Computed values

| crystal | case | method | remark | result |
|---|---|---|---|---|
| OH-terminated amorphous HfO₂ (6.7 OH nm⁻²) | reaction O-[C3H7Cl2Si]* + Hf(NMe2)4 → O-Hf(NMe2)3* + [C3H7Cl2Si]NMe2* (Hf(NMe2)4 = tetrakis(dimethylamido)hafnium) at a full inhibitor layer of trichloro(propyl)silane (bound by Si(nPr)Cl3 + H* → SiC3H7Cl2* + HCl; 2.5 per nm²), less one molecule per cell,, 1.19 nm² supercell, gas pressure 10 Pa | transition-state theory on r2SCAN+rVV10 | not checked against measurements; a higher saddle may lie on the way; an unconfirmed saddle; one patch of a glass that a learned potential made; with estimated vibrations | log10 of the frequency factor for reaction of the adsorbed molecule in s⁻¹ at 250 °C 10.6; log10 of the rate constant from the adsorbed state in s⁻¹ at 250 °C 4.1 |
| α-cristobalite SiO2(101) with 2.4 OSiMe3 and 2.4 OH per nm² | band of the symmetric Si-C stretch of CH3 bonded to Si (mixed with the motion of the slab's own bonds; 4 modes per cell), 1.6 nm² cell | GGA-PBEsol | not checked against measurements; one of several forms of this termination; less sure, as it couples to atoms that were held; rough, from few k-points | I_IR per cell (in-plane, x + y) 15 km/mol |